Task: estimate the r2SCAN+rVV10 result for C24H22Na2O12P4 in P-1, triclinic.
Answer: number of 1s electrons per hydrogen atom in filled states 0.6, H 1s-band center vs. VBM (occupied states) -6.06 eV, number of 2p electrons per carbon atom in filled states 2.9, C 2p-band center vs. VBM (occupied states) -4.44 eV, number of 3p electrons per phosphorus atom in filled states 1.3 and P 3p-band center vs. VBM (occupied states) -6.02 eV

Q: What does r2SCAN meta-GGA give for Fe1 Ga3 Sn2 Y3 in P-62m, hexagonal?
A: The number of 4d electrons per yttrium atom in filled states is 2.1, the centroid of the occupied Y 4d PDOS (E_F = 0) is -2.30 eV, the number of 3d electrons per iron atom in filled states is 6.8, the centroid of the occupied Fe 3d PDOS (E_F = 0) is -1.87 eV, the number of 4s electrons per gallium atom in filled states is 1.1 and the centroid of the occupied Ga 4s PDOS (E_F = 0) is -6.50 eV.

Q: What does r2SCAN meta-GGA give for Al8Ta6O27F in P1?
A: The number of 2p electrons per fluorine atom in filled states is 5.6 and the F 2p-band center vs. VBM (occupied states) is -5.40 eV.

Q: What does r2SCAN meta-GGA give for Ag2 Au3 Ge1 in P2_1/m, monoclinic?
A: The number of 4d electrons per silver atom in filled states is 9.9, the centroid of the occupied Ag 4d PDOS (E_F = 0) is -4.59 eV, the number of 5d electrons per gold atom in filled states is 9.7, the centroid of the occupied Au 5d PDOS (E_F = 0) is -4.52 eV, the number of 4s electrons per germanium atom in filled states is 1.8 and the centroid of the occupied Ge 4s PDOS (E_F = 0) is -8.26 eV.

Q: What does r2SCAN meta-GGA give for As2 O9 Rb2 W1 in P-1, triclinic?
A: The number of 4p electrons per rubidium atom in filled states is 6.0, the Rb 4p-band center vs. VBM (occupied states) is -7.87 eV, the number of 5d electrons per tungsten atom in filled states is 3.1, the W 5d-band center vs. VBM (occupied states) is -3.69 eV, the number of 4s electrons per arsenic atom in filled states is 0.5 and the As 4s-band center vs. VBM (occupied states) is -8.33 eV.

Task: estimate the r2SCAN+rVV10 result for Cl6 Cs2 Pa1 in P-3m1, trigonal.
Answer: number of 5p electrons per cesium atom in filled states 6.0, Cs 5p-band center vs. VBM (occupied states) -8.81 eV, number of 6d electrons per protactinium atom in filled states 2.2, number of 5f electrons per protactinium atom in filled states 1.8, Pa 5f-band center vs. VBM (occupied states) -1.66 eV and number of 3p electrons per chlorine atom in filled states 5.4

Q: What does r2SCAN+rVV10 give for H1 In1 K1 in R-3m, rhombohedral?
A: The number of 3p electrons per potassium atom in filled states is 6.0, the centroid of the occupied K 3p PDOS (E_F = 0) is -15.67 eV, the number of 5s electrons per indium atom in filled states is 1.2, the centroid of the occupied In 5s PDOS (E_F = 0) is -5.89 eV, the number of 5p electrons per indium atom in filled states is 2.3 and the centroid of the occupied In 5p PDOS (E_F = 0) is -2.64 eV.

Task: estimate the r2SCAN meta-GGA result for Al1 Mg1 S4 V1 in Imma, orthorhombic.
Answer: number of 3p electrons per aluminum atom in filled states 1.7, number of 3d electrons per vanadium atom in filled states 3.5, V 3d-band center vs. VBM (occupied states) -1.60 eV, number of 3p electrons per sulfur atom in filled states 4.9 and S 3p-band center vs. VBM (occupied states) -2.81 eV